Formula & Symmetry & Functional & Remark & Result \\
\hline
monoclinic BeZnHgTe3 & Cc & GLLB-SC & - & orientationally averaged effective hole mass (harmonic average) 0.279 mₑ \\
monoclinic MgZnSb2O7 & C2 & r2SCAN+D3(BJ)-ATM & doubtful & orientationally averaged effective hole mass (harmonic average) 3.516 mₑ \\
monoclinic MgZn3S2Te2 & C2 & DFT-r2SCAN & - & orientationally averaged effective hole mass (harmonic average) 0.431 mₑ; frequency of the highest optical mode at Γ in the computed cell 348.9 cm-1; mixing energy relative to Mg2STe and Zn2STe in the I-42d structure 9.346 meV per atom \\
tetragonal Zn2SiO4 & I-42m & GAM & - & orientationally averaged effective hole mass (harmonic average) 1.991 mₑ \\
tetragonal BaHfN2 & I-42d & DFT-PBEsol & - & orientationally averaged effective hole mass (harmonic average) 0.798 mₑ; Hill-averaged shear modulus GH 30.47 GPa; Hill Young's modulus EH 82.11 GPa; elastic constant C11 187.3 GPa; elastic constant C12 68.57 GPa; elastic constant C13 75.63 GPa \\
cubic ZrAuAl & F-43m & DFT-r2SCAN & - & orientationally averaged effective hole mass (harmonic average) 0.303 mₑ \\
tetragonal Pb5SSe3Te & I4mm & revTPSS & - & orientationally averaged effective hole mass (harmonic average) 0.361 mₑ \\
orthorhombic AlNbO4 & Cmmm & r2SCAN+rVV10 & - & orientationally averaged effective hole mass (harmonic average) 1.629 mₑ \\
monoclinic Mg2CdZnO4 & Cm & DFT (LDA) & - & orientationally averaged effective hole mass (harmonic average) 0.786 mₑ \\
cubic Ba4Te3O & Pm-3m & r2SCAN+D3(BJ) & - & orientationally averaged effective hole mass (harmonic average) 1.369 mₑ \\
orthorhombic FrMnBr2Cl & Cmcm & MGGAC & not the ground state; doubtful & orientationally averaged effective hole mass (harmonic average) 1.526 mₑ \\
orthorhombic BeZn3S2Te2 & Amm2 & DFT-r2SCAN & - & orientationally averaged effective hole mass (harmonic average) 0.338 mₑ; frequency of the highest optical mode at Γ in the computed cell 450.0 cm-1 \\
orthorhombic Sr2Au2AsPO8 & Amm2 & DFT-r2SCAN & - & orientationally averaged effective hole mass (harmonic average) 1.218 mₑ \\
triclinic Ba2Sn3PbO6 & P1 & BEEF-vdW & - & orientationally averaged effective hole mass (harmonic average) 1.058 mₑ; mixing energy relative to BaSn2O3 and BaPb2O3 in the C2/c structure -5.116 meV per atom \\
monoclinic Ag2CdGeSe3S & Cm & DFT-r2SCAN & - & orientationally averaged effective hole mass (harmonic average) 0.215 mₑ; frequency of the highest optical mode at Γ in the computed cell 346.8 cm-1; mixing energy relative to Ag2CdGeS4 and Ag2CdGeSe4 in the I-42m structure 1.494 meV per atom \\
monoclinic MgCd2BeSe4 & Pm & DFT (LDA) & - & orientationally averaged effective hole mass (harmonic average) 0.298 mₑ \\
GeSi9 & Imm2 & HLE16 & - & orientationally averaged effective hole mass (harmonic average) 0.230 mₑ \\
Ba2Sb2O5 & P21/c & DFT-r2SCAN & doubtful & orientationally averaged effective hole mass (harmonic average) 1.335 mₑ \\
HfNiPb & F-43m & DFT-r2SCAN & - & orientationally averaged effective hole mass (harmonic average) 0.420 mₑ \\
monoclinic AcLu3O6 & Cm & DFT-PBEsol & doubtful & orientationally averaged effective hole mass (harmonic average) 1.197 mₑ \\
trigonal GaAl5N6 & P31m & DFT-r2SCAN & - & orientationally averaged effective hole mass (harmonic average) 0.703 mₑ \\
CaLuNO & Pmma & DFT-PBEsol & - & orientationally averaged effective hole mass (harmonic average) 0.481 mₑ; Hill-averaged shear modulus GH 46.48 GPa; Hill Young's modulus EH 122.6 GPa; Poisson's ratio (Hill) 0.318; isotropic aggregate VP 5.197 km/s \\
tetragonal ordered AlAs0.25Sb0.75 & P-4m2 & DFT-r2SCAN & - & orientationally averaged effective hole mass (harmonic average) 0.215 mₑ \\
monoclinic RbKSb2F8 & C2 & DFT-r2SCAN & doubtful & orientationally averaged effective hole mass (harmonic average) 4.752 mₑ \\